Computed values

Compound & Case & Method & Remark & log10 of the uptake rate ratio of Ru(0001) to SiO$_{2}$ at 250 °C & log10 of the uptake rate ratio of Ru(0001) to SiO$_{2}$ at 350 °C \\
\hline
clean Ru(0001) vs. amorphous SiO$_{2}$ with 4.1 OH/nm² & initial uptake of (2,4-dimethylpentadienyl)(ethylcyclopentadienyl)ruthenium after the inhibitor 3-hexyne (100 Pa; a layer with a one-molecule gap in each cell wherever it stays), precursor partial pressure 10 Pa & transition-state theory on r2SCAN+rVV10 (no better than guessing on published processes) & this method missed its lab check on sticking probabilities; first steps on ideal surfaces, not a film's selectivity; one patch of a glass that a learned potential made; the slab has a lower form; this approach missed its lab check on selectivity; uptake on Ru(0001) is rough; uptake on SiO2 is rough & -2.3 & -2.9 \\